Formula & Case & Method & Remark & Adsorption energy before reaction (negative if bound) [eV] & Reaction energy (from the separated reactants to the product) [eV] \\
\hline
amorphous SiO2 with 4.1 F per nm² & etch step (*O)2SiF2 + CF3(g) → (*O)SiF2(CF3) + *O• (CF3• breaking the Si-O back bond, from the Si side; once the site has reacted with 1 HF), at a site where one Si atom starts bonded to F at 1.56, F at 1.57, O at 1.60, O at 1.60 Å, 1.45 nm² cell & HSE06-D3(BJ)//r²SCAN+rVV10 with a ωB97M-V cluster correction & not checked against measurements; one patch of a glass that a learned potential made; one site of one small amorphous model; the surface is metastable, as it has a lower form & -0.19 & 2.23 \\